First-principles data

* a-SiO₂ slab with a surface OH concentration of 4.1 per nm², reaction O-H* + O-Pd(acac)* → (O)2Pd* + Hacac (later ligand exchange; following O-H* + Pd(acac)2 → O-Pd(acac)* + Hacac; the grafted Pd is bonded to one O and one OH of the surface), calculated in a cell of 1.45 square nanometers: r²SCAN+rVV10 (remark: not checked against measurements; may be largely strain; one patch of a glass that a learned potential made) desorption energy of the gaseous product 2.77 eV